6-atom Rh cluster on TiN(111), with a full layer of O in the places of the next N, and H on one O in three, lowest form found, unreacted with the surface; GGA-PBEsol (remark: the same calculation in r2SCAN+rVV10 missed its lab check; a larger cell may hold a lower, longer shape; rests on an intact structure that is metastable against reacting with the surface; the program warned about an electronic state; an idealized termination); energy gain per atom on clustering of isolated adatoms (positive if clustering is favorable) 1.61 eV; energy to remove one atom from the cluster as an isolated adatom 2.42 eV; formation energy per atom relative to the bulk metal 2.55 eV; Eb = (E_slab + n E_atom − E_cluster/slab)/n 4.12 eV; energy cost of dividing into two surface-bound clusters with 4 and 2 atoms 4.03 eV; energy cost of dividing into two surface-bound clusters with 3 and 3 atoms 4.76 eV